Calculated properties

an isolated slab with 6 metal-atom layers built from bulk P21/c Hf₀.₅Zr₀.₅O₂ in the (001) orientation (2×1 cell with Hf and Zr in alternating planes, unpassivated surfaces, 1 Be replacing Hf and 1 O vacancy per 53-Å² cell, dopants in cation layer 2 counted from the side with the lower vacuum level before doping) was studied in PBEsol on r2SCAN+rVV10 geometries (remark: not checked against measurements), where its incorporation energy per Be dopant from wurtzite BeO, with monoclinic HfO₂ as by-product equals 1.465 eV per Be and its vacuum-level step of the doped film minus that of the undoped film (each as the originally higher-level face minus the other) equals -0.43 eV.
Within r2SCAN on r2SCAN+rVV10 geometries, a polar o-phase (Pca21) HfO₂ (001) film with 6 layers of metal ions and vacuum on both sides (polar axis ∥ c, 1×2 cell (52 Å²), per cell: 2 OH⁻ added on the (+) face, as many H⁺ on the (−) face, 1 mid-film Hf replaced by Be, 1 O vacancy) (remark: not checked against measurements; includes a rearrangement of a face) is found to have an incorporation energy per Be dopant from wurtzite BeO, with monoclinic HfO₂ as by-product of 1.223 eV per Be.